Simulation summary

AlF3, F recoil, α-AlF3, CN = 2 (Al), 176 atoms, 0 K, knock-on ~3° from [0001], 54° from the closest bond, miss distance 0.8 Å to the F atom 4.1 Å in front, one MD run with 15.7 eV PKA energy; r2SCAN molecular dynamics; PE at 2.67 fs, referenced to the perfect lattice: 0.67 eV; PE at 4.46 fs, referenced to the perfect lattice: 1.75 eV; PE at 6.27 fs, referenced to the perfect lattice: 3.09 eV; PE at 9.11 fs, referenced to the perfect lattice: 4.99 eV; PE at 13.31 fs, referenced to the perfect lattice: 6.67 eV; PE at 21.01 fs, referenced to the perfect lattice: 8.09 eV
non-crystalline In-Zn oxide of metal composition In:Zn = 1:2, O atom (neighbours Zn at 2.02 Å (which has 4 O), In at 2.14 Å (6 O), In at 2.18 Å (6 O)), non-defective cell, melt-quench realization 5; r2SCAN ΔSCF (remark: not checked against measurements; a learned potential made the glass); O 1s core-level shift (CLS) from the mean O binding energy in the pristine film: -0.01 eV
ZrO2 (polar orthorhombic Pca2₁) doped with Ga on 6.25% of the cation sublattice and charge-balanced by vacancies on 1.56% of O sites, (001) film, 0% biaxial strain, Zr30Ga2O63 SQS cell, homogeneous polarization switching via the tetragonal phase; HSE06 on r2SCAN+rVV10 geometries (remark: not checked against measurements; the reversed state isn't stable); activation energy to reach the tetragonal phase: 10.4 meV per formula unit
perovskite CaTiO3 with 1 Mg and 2 Nb both substituting for Ti per 8 formula units, minimum-energy configuration among those sampled, fully optimized, P1 symmetry, a ≤ b ≤ c in pseudocubic notation; PBEsol (remark: not checked against measurements; includes local shifts around the defects); average polar shift of Ti in the a direction: 0.028 Å; polar displacement parallel to b averaged over titanium sites: 0.009 Å; c component of the average Ti polar displacement: 0.046 Å
bare tetragonal SrTiO3(001), TiO2-ended, ordered monolayer of the carboxylic acid C7H6O2 (R-COOH → RCOO* + H*, R = phenyl, H* on a surface anion), 1-molecule cell, 3.3 molecules/nm²; r2SCAN+rVV10 on rev-vdW-DF2 geometries (remark: not checked against measurements); reaction energy per molecule relative to the uncoated surface and gas-phase molecules (negative = favorable): -2.74 eV
Zr(NEtMe)4 adsorbed on fluorinated bixbyite Y2O3(111), with 3.1 bridging F per nm², adsorbed as the whole molecule, 0.52 per square nanometre; r2SCAN+rVV10; net charge of the adsorbed species by Bader partitioning: -0.09 e; adsorption-induced change in vacuum level, ΔE_vac: -0.29 eV
Ca on Ga's site with added H near the interface of Al2O3 on GaN(0001), 3.3 Å into the GaN from interface 1, the Ga face, (0001), of GaN against Al2O3; TASK (remark: one site in one model; shallow levels aren't counted; its depth differs with its charge); charge state with the lowest formation energy at every Fermi level in the GaN gap: 0.00 e
InP, phosphorus on the indium site, charge +1, spin 1/2, about C3v symmetry, nucleus: P with 1 P at 2.28 Å and 3 In at 2.62 to 2.66 Å, 3.98 Å from the atom with the most spin, mean of 3 alike; HSE06 (remark: its structure isn't quite that of the measured centre; the isotropic part lacks core polarization); ³¹P isotropic hyperfine interaction a_iso: 84.7 MHz; anisotropic part of the ³¹P hyperfine tensor, (A∥ − a_iso)/2: 19.5 MHz
a-InGaZnO (In:Ga:Zn = 2:3:1), In atom (bonded to 6 O at 2.09 to 2.36 Å), non-defective cell, melt-quench realization 3; r2SCAN with semicore states (remark: such values missed their lab check, which had only other elements; a learned potential made the glass); ¹¹⁵In nuclear quadrupole coupling constant (C_Q): -104 MHz
CuAl2 in I4/mcm, Si_Cu + C_i defect complex, θ structure, 96-site cell, d = 5.62 Å, no host atom neighbouring both, C with 4 Al neighbours; r²SCAN; nearest C–Al separation: 1.96 Å
Mo(110) with 0.5 ML O in threefold hollows, (2×1), one impact of a neutral 50 eV Ar atom, incident at 75° from the normal, on a line that passes 1.77 Å from O 1.1 Å above the top and 0.94 Å from O 1.1 Å above the top, slab at 0 K; RPBE on r2SCAN geometries (remark: not checked against measurements; one trajectory, not a mean); total-energy difference, final state (relaxed slab, departed species at rest) minus initial state (undisturbed slab, free projectile): 0.37 eV
ScF3(100) (6-fold coordinated site), reaction Sc(OCH3)2* + F* → Sc vacancy + ScF(OCH3)2(g) at a top Sc atom (originally bonded to 6 F), cell area 1.62 nm²; HSE06-D3(BJ)//r2SCAN+rVV10 (remark: not checked against measurements; includes a rearrangement of the surface; the vacancy's form may be peculiar to r2SCAN+rVV10); E_des of the etch product: 5.16 eV